crystal; space group; system; theory; remark; result
rhombohedral barium fluorogermanate; R3̄, #148; -; PBEsol; -; "direction-averaged optical dielectric constant 2.149; long-wavelength index of refraction (isotropic average) 1.466; refractive index difference ne − no 0.007"
pseudocubic Si3P4; P-43m; -; AK13; -; "direction-averaged optical dielectric constant 9.462; long-wavelength index of refraction (isotropic average) 3.076; refractive index difference ne − no 0.000"
tetragonal lithium tetrabromozincate; I4̄, #82; -; PBEsol; -; "direction-averaged optical dielectric constant 3.204; long-wavelength index of refraction (isotropic average) 1.790; refractive index difference ne − no 0.001"
InGa3Al2P2As4; P1; -; r2SCAN; -; "direction-averaged optical dielectric constant 9.773; long-wavelength index of refraction (isotropic average) 3.126"
tetragonal LuMgNO; P4/mmm, #123; +3% biaxial strain in the (110) plane; r2SCAN; doubtful: two programs disagree under PBEsol; "direction-averaged optical dielectric constant 5.788; long-wavelength index of refraction (isotropic average) 2.406"
CaH2CdO2Cl2; P3m1; -; LDA; -; "direction-averaged optical dielectric constant 3.373; long-wavelength index of refraction (isotropic average) 1.837; refractive index difference ne − no -0.058; softest optical mode frequency at q = 0 (negative if unstable) 55.91 cm-1"
orthorhombic aluminum orthoniobate; Cmmm, #65; -; r2SCAN+D3(BJ)-ATM; -; "direction-averaged optical dielectric constant 4.727; long-wavelength index of refraction (isotropic average) 2.174"
tetragonal KNaO; P4/nmm, #129; -; r2SCAN+D3(BJ)-ATM; -; "direction-averaged optical dielectric constant 2.898; long-wavelength index of refraction (isotropic average) 1.702; refractive index difference ne − no 0.030"
tetragonal Cs₄RbCuO₂Se; P4/mmm, #123; -; PBEsol; doubtful; "direction-averaged optical dielectric constant 3.686; long-wavelength index of refraction (isotropic average) 1.920"
tetragonal LiCa₂NSe; P4/mmm, #123; -; AM05; doubtful; "direction-averaged optical dielectric constant 6.793; long-wavelength index of refraction (isotropic average) 2.606"
monoclinic Ba₂TaNbO₇; Cm, #8; -; SG4; -; "direction-averaged optical dielectric constant 3.203; long-wavelength index of refraction (isotropic average) 1.790"
tetragonal RbK₂H₂F; I4/mmm, #139; -; LDA; -; "direction-averaged optical dielectric constant 2.642; long-wavelength index of refraction (isotropic average) 1.625; refractive index difference ne − no 0.002"
cubic Rb₂ZrBr₆; Fm3̄m, #225; -; r2SCAN+D3(BJ); -; "direction-averaged optical dielectric constant 3.379; long-wavelength index of refraction (isotropic average) 1.838; refractive index difference ne − no 0.000"
orthorhombic CuZnVO₄; Cmcm, #63; -; r2SCAN+D3(BJ); -; "direction-averaged optical dielectric constant 6.171; long-wavelength index of refraction (isotropic average) 2.484"
tetragonal Al₂SnSe; I4̄2d, #122; +2% biaxial strain in the (110) plane; r2SCAN; doubtful; "direction-averaged optical dielectric constant 11.32; long-wavelength index of refraction (isotropic average) 3.364"
monoclinic Ba₂Ag₅BiSe₂S₄; C2/m, #12; -; PBEsol; doubtful; "direction-averaged optical dielectric constant 9.885; long-wavelength index of refraction (isotropic average) 3.144"